Calculated properties

At the optB88-vdW level, a Sb atom occupying a Si lattice site (Sb_Si) in ordered Si0.25Ge0.75C (No. 215) (1 in 4) (remark: doubtful) shows a total spin moment per cell of 0.476 Bohr magnetons and a max. atomic spin moment ms of 0.015 Bohr magnetons.